trigonal In5GaTe4Se2 (P3m1, no. 156), Pb-on-In substitution (Pb_In) (site 4 of 5), 1 out of 15 | mBEEF | near-Fermi-level density of states (DOS, window half-width ≈ 0.4 eV): 0.406 states/eV per atom
monoclinic Hf2ZrTiS8 (Pm, no. 6) | HSE06+D3 | theoretical minimum direct band gap: 1.563 eV
(101)-oriented tetragonal Ni4CuAl5 surface (P4/mmm, no. 123), d_slab = 8.5 Å | r2SCAN | surface energy γ: 2.4 J/m²
monoclinic BaSbAs2 (C2/m, no. 12), neutral H in an interstitial position (H_i), cell size N_atoms = 32 | r2SCAN | greatest distance moved by any host atom: 0.310 Å
tetragonal Sr2Pt3AgSn4 (P-4m2, no. 115), Ni-on-Pt substitution (Ni_Pt) (4-fold site), 1 out of 12 | WC (remark: doubtful: it includes the strain energy of another functional's geometry) | substitutional energy: 1.1 eV
LaGa2Al4 (Cmmm), (100) surface, 10.6 Å film | PET-OMAD-S (machine-learned potential) | surface energy γ: 0.8 J/m²
BaPt2Ga2 (P4/nmm) | PBEsol | lowest zone-center optical phonon frequency (negative if imaginary): 42.90 1/cm
rhombohedral La2YScO6 (R3, no. 146), Ti-on-La substitution (Ti_La) (site 2 of 2), 1 out of 6 | optPBE-vdW | total spin magnetic moment of the cell: 1 μ_B | largest local spin magnetic moment μ_spin: 0.743 μ_B
VW3Cr2B4 (C2), neutral B vacancy (site 1 of 3), 30-atom cell | r2SCAN+SOC | near-Fermi-level density of states (DOS, window half-width ≈ 0.4 eV): 0.474 states/eV per atom
hexagonal ZnWN2 (P63mc, no. 186) | MACE-MPA-0 (machine-learned potential) | incompressibility: 239 GPa
Fr2KYBr6 (Fm-3m) | r2SCAN | conduction-band effective mass: 0.78 m₀
LaPdSb2, (100) thin film, ≈9-Å-thick layer | HSE06 | near-Fermi-level density of states (DOS, window half-width ≈ 0.2 eV): 0.567 states/eV per atom
MoO2, (111) thin film, ≈8-Å-thick layer | HSE06 | theoretical energy band gap: 2.4 eV
monoclinic HfTe5 (Cm, no. 8), freestanding sheet, 3 layers thick | r2SCAN+D3(BJ) (remark: doubtful) | EA: 4.4 eV
(11-20)-oriented rhombohedral Au3Sb2 surface (R-3m, no. 166), d_slab = 5.9 Å | HSE06 (remark: doubtful: it includes the strain energy of another functional's geometry) | surface energy γ: 0.6 J/m²
orthorhombic HfSn2GeO8 (Cmmm, no. 65) | LAK (remark: doubtful: it includes the strain energy of another functional's geometry) | E_form: -2.4 eV atom⁻¹
(100)-oriented orthorhombic Cs2CaClI3 surface (Immm, no. 71), d_slab = 10.7 Å | PET-OMAD-S (machine-learned potential) | surface energy γ: 0.1 J/m²
SrAgCrTe3 (P21/m), (010) surface, 6.3 Å film | HSE06 | theoretical energy band gap: 0.0 eV
(100)-oriented monoclinic Pd8SbP2 surface (C2/m, no. 12), d_slab = 7.1 Å | HSEsol | work function φ: 4.8 eV
triclinic Li2TlMnBr6 (P-1, no. 2), neutral interstitial Li (Li_i), cell size N_atoms = 30 | WC | total spin magnetic moment of the cell: 13 μ_B | largest local spin magnetic moment μ_spin: 4.268 μ_B
trigonal MgIr2Sn2 (P-3m1, no. 164) | PBEsol | E_form: -0.3 eV atom⁻¹
trigonal SrRuOsO6 (P312, no. 149) | PBEsol (remark: doubtful) | magnetic moment: 0.0 Bohr magnetons per atom
triclinic Cu2C3S3 (P-1, no. 2), Si-on-C substitution (Si_C) (site 3 of 3), 1 out of 12 | PBEsol | substitutional energy: 1.0 eV
(0001)-oriented rhombohedral Ca2Pd6Si surface (R-3m, no. 166), d_slab = 10.1 Å | HSE06 (remark: doubtful: it includes the strain energy of another functional's geometry) | surface energy γ: 1.2 J/m²